Computed values

AlAsSiSe in P3m1; r²SCAN+D3(BJ); min. optical phonon freq. at Γ (imag. as negative): 69.83 cm⁻¹
potassium diiodoaurate (KAuI2) in #12; DFT-PBEsol; min. optical phonon freq. at Γ (imag. as negative): 40.89 cm⁻¹; ⟨ε_∞⟩: 3.905; mean long-wavelength refractive index: 1.976